{"compound": "trigonal CrTi2SiC4", "space_group": "P3m1", "method": "DFT-LDA", "maximum atom-resolved spin moment [μ_B]": 1.450}
{"compound": "tetragonal LiGaS2", "space_group": "P-4m2", "method": "DFT (PBEsol)", "ΔH_f [eV/atom]": -1.03}
{"compound": "tetragonal TaNbRu4Ir2", "space_group": "I4/mmm", "method": "SevenNet-0 (machine-learned potential)", "K_0 [GPa]": 287}
{"compound": "MnFe2Ni3", "space_group": "P2/m", "method": "r2SCAN meta-GGA", "remark": "doubtful: it relaxed to a cell whose proportions differ from the given one's by over 8%", "magnetization M [μ_B/atom]": 1.95}
{"compound": "tetragonal Cs3KPt2H4", "space_group": "P-4m2", "system": "lattice parameters set to KRb3Pt2H4 values", "method": "DD-r²SCANH", "theoretical min. direct gap [eV]": 3.770}
{"compound": "rhombohedral Ru2Pt3", "space_group": "R-3m", "system": "+1.6% isotropic strain within the (0001) plane", "method": "BEEF-vdW", "mean density of states in a window of roughly ±0.2 eV centred on E_F [states/eV per atom]": 1.212, "strain energy [meV/atom]": 11.78, "half-trace of the in-plane stress tensor (compression negative) [GPa]": 7.407}
{"compound": "tetragonal Bi2OS2", "space_group": "P4/nmm", "system": "+2.25% shear, axes [001] and [100]", "method": "PET-OMat-S+D3(BJ) (machine-learned potential)", "strain energy [meV/atom]": 0.520, "σ_shear [GPa]": 0.336}
{"compound": "rhombohedral Cd5ZnSSe5", "space_group": "R3", "system": "+0.5% isotropic strain within the (0001) plane", "method": "HSE12s", "remark": "without LO-TO splitting", "maximum zone-center phonon frequency (no LO-TO splitting) [cm⁻¹]": 269}